formula; space group; theory; heat of formation [eV/atom]
Y6Ge2Te3Se; C2; SevenNet-l3i5 (machine-learned potential); -1.37
Cs2Pd2PtSe4; Fmmm; DFT-PBEsol; -0.73
Ca3S2Te; P-3m1; DFT-r2SCAN; -2.23
Ca3GeO5; P-43m; BLYP; -2.66